Crystal & Space group & Case & Theory & Remark & Result \\
\hline
Ta$_5$Mo$_4$Fe & P4/mmm & $\mathrm{V_{Mo}}^{0}$ (14-fold site), 40-atom cell & r2SCAN & - & average DOS within approximately ±0.4 eV of the Fermi level 0.734 states/eV per atom; spin polarization near the Fermi level 3.23 %; net spin magnetization integrated over the cell 3.332 μB; maximum atom-resolved spin moment 1.837 μB \\
AuAg$_4$Ga & Amm2 & - & r2SCAN+SOC & - & average DOS within approximately ±0.4 eV of the Fermi level 0.254 states/eV per atom \\
Ti$_2$CrCN$_2$ & I4mm & - & PBEsol & not the ground state & average DOS within approximately ±0.4 eV of the Fermi level 0.398 states/eV per atom; spin polarization near the Fermi level 15.55 %; polycrystalline shear modulus in the Voigt-Reuss-Hill approximation 191.7 GPa; Young's modulus (Voigt–Reuss–Hill average) 467.5 GPa; elastic tensor component C$_{11}$ 529.1 GPa; elastic tensor component C$_{12}$ 174.5 GPa \\
L12 TiAl3 & Pm-3m & Si substituting for Al, 1 in 48 & TM & - & average DOS within approximately ±0.4 eV of the Fermi level 0.539 states/eV per atom \\
A15 Mo3Si & Pm-3n & - & SCAN+rVV10 & - & average DOS within approximately ±0.4 eV of the Fermi level 0.435 states/eV per atom \\
Ni$_5$Si$_3$ & P6$_3$/mcm & vanadium replacing Ni (8-fold site), 1 in 20 & r2SCAN-L & - & average DOS within approximately ±0.4 eV of the Fermi level 0.394 states/eV per atom \\
In$_6$GaTe$_4$Se$_3$ & Cm & $\mathrm{S_{Se}}$ (site 3 of 3), 1 in 9 & r2SCAN & - & average DOS within approximately ±0.4 eV of the Fermi level 0.388 states/eV per atom \\
CaY2Cu & P4/mmm & - & vdW-DF3-opt1 & - & average DOS within approximately ±0.4 eV of the Fermi level 1.274 states/eV per atom \\
YbRhIn5 & P4/mmm & - & optPBE-vdW & doubtful & average DOS within approximately ±0.4 eV of the Fermi level 0.409 states/eV per atom \\
Ag$_2$Cu & P$\bar{3}$m1 & $\mathrm{Ni_{Ag}}$ (site 2 of 3), 1 in 24 & r2SCAN & - & average DOS within approximately ±0.4 eV of the Fermi level 0.295 states/eV per atom \\
Cu$_{14}$AlSn & Amm2 & $\mathrm{B_{i}}^{0}$, 48-atom cell & WC & - & average DOS within approximately ±0.4 eV of the Fermi level 0.287 states/eV per atom \\
Ni$_3$AgCu$_2$Sn$_2$ & P$\bar{4}$m2 & - & v2-sregTM & - & average DOS within approximately ±0.4 eV of the Fermi level 0.513 states/eV per atom \\
B2 BeCu & - & - & PBEsol & - & average DOS within approximately ±0.4 eV of the Fermi level 0.259 states/eV per atom \\
In$_3$La$_2$YGa$_3$ & Amm2 & - & r2SCAN & - & average DOS within approximately ±0.4 eV of the Fermi level 0.531 states/eV per atom; mixing enthalpy with respect to P$\bar{6}$2m InYGa and P$\bar{6}$2m InLaGa 3.648 meV per atom \\
Y$_2$RuNiGa$_4$ & Amm2 & - & HSEsol & - & average DOS within approximately ±0.4 eV of the Fermi level 0.450 states/eV per atom \\
Cu$_2$HgSnSeTe$_3$ & Cm & - & r2SCAN & - & average DOS within approximately ±0.4 eV of the Fermi level 0.128 states/eV per atom \\
Mg4Zn4S3O2SeTe2 & Pmm2 & - & LDA & - & average DOS within approximately ±0.4 eV of the Fermi level 0.083 states/eV per atom \\
Ti2MoAlC2 & P63mc & - & r2SCAN & - & average DOS within approximately ±0.4 eV of the Fermi level 0.339 states/eV per atom \\
CoGa5 & I4/mcm & Cd substituting for Ga (2-fold site), 1 in 20 & HSE06 & - & average DOS within approximately ±0.4 eV of the Fermi level 0.327 states/eV per atom \\
Mg2Ti3AlS8 & R-3m & - & TM & - & average DOS within approximately ±0.4 eV of the Fermi level 0.488 states/eV per atom; spin polarization near the Fermi level 80.16 %; maximum atom-resolved spin moment 0.790 μB \\
Mg3Ga & R-3m & neutral Mg vacancy (site 1 of 2), 32-atom cell & r2SCAN & - & average DOS within approximately ±0.4 eV of the Fermi level 0.352 states/eV per atom \\
Co$_4$InSe$_8$ & F$\bar{4}$3m & - & r2SCAN+SOC & - & average DOS within approximately ±0.4 eV of the Fermi level 0.530 states/eV per atom \\
rock-salt YS & - & - & PBEsol & - & average DOS within approximately ±0.4 eV of the Fermi level 0.451 states/eV per atom \\
Ti$_9$ZnIn$_2$ & P4/mmm & $\mathrm{V_{Ti}}^{0}$ (site 4 of 4), 24-atom cell & optB88-vdW & - & average DOS within approximately ±0.4 eV of the Fermi level 1.361 states/eV per atom \\
In8GaBi2 & Immm & - & PBEsol & - & average DOS within approximately ±0.4 eV of the Fermi level 0.441 states/eV per atom \\
Pd$_3$Au$_4$AgSn$_8$ & P$\bar{3}$m1 & $\mathrm{Zn_{Sn}}$ (site 4 of 4), 1 in 24 & HSE06 & - & average DOS within approximately ±0.4 eV of the Fermi level 0.307 states/eV per atom \\
Pd$_4$AgAu$_3$Zn$_2$ & Amm2 & - & PBEsol & - & average DOS within approximately ±0.4 eV of the Fermi level 0.281 states/eV per atom; ω$_{max}$(Γ) of the simulation cell 227.3 cm^-1; mixing enthalpy with respect to I4/mmm Pd$_2$Au$_2$Zn and I4/mmm Pd$_2$Ag$_2$Zn -10.46 meV per atom \\
Sn$_2$In$_3$AuS$_8$ & R3m & $\mathrm{V_{S}}^{0}$ (next to 3 In and 1 Sn), 28-atom cell & r2SCAN & - & average DOS within approximately ±0.4 eV of the Fermi level 0.093 states/eV per atom \\
Y$_4$Hf$_3$ & I4/mmm & - & HSE06 & - & average DOS within approximately ±0.4 eV of the Fermi level 1.057 states/eV per atom \\
C15 TaV2 & Fd-3m & Ru substituting for V, 1 in 16 & HISS & - & average DOS within approximately ±0.4 eV of the Fermi level 0.725 states/eV per atom \\
CoPd6Sb & P4/mmm & - & r2SCAN & doubtful: the run may have ended in a false, metastable or unconverged electronic or spin state & average DOS within approximately ±0.4 eV of the Fermi level 0.963 states/eV per atom; spin polarization near the Fermi level -49.50 % \\
Y$_6$AsS$_5$ & C2/m & - & PBEsol & - & average DOS within approximately ±0.4 eV of the Fermi level 0.396 states/eV per atom; polycrystalline shear modulus in the Voigt-Reuss-Hill approximation 51.17 GPa; Young's modulus (Voigt–Reuss–Hill average) 130.9 GPa; ω$_{max}$(Γ) of the simulation cell 302.1 cm^-1; polycrystalline Poisson's ratio ν (Hill average) 0.280; v$_L$ (polycrystal) 5.735 km s⁻¹ \\